With ωB97M-V//ωB97X-D3(BJ), we obtain for the gas-phase reaction Si(NH<sub>2</sub>)⁻ → Si + NH<sub>2</sub>⁻ (remark: not checked against measurements; a ground state's spin is unsure; the ion is at best metastable) a dissociation energy at 0 K of 3.69 eV.
Calculations on the gas-phase dissociative ionization e⁻ + CoCl2(SMe2) → CoCl2 + Me2S⁺ + 2 e⁻ with B2GP-PLYP-D3(BJ)//ωB97X-D3(BJ) (remark: not checked against measurements) yield a thermochemical threshold at 0 K of 9.54 eV.